We ran r2SCAN-D4//ωB97X-D3(BJ) on gas-phase RuHCl2 fragmenting into RuHCl and atomic chlorine (remark: not checked against measurements; a ground state's spin is unsure) and found that its bond dissociation energy D_0 is 4.10 eV.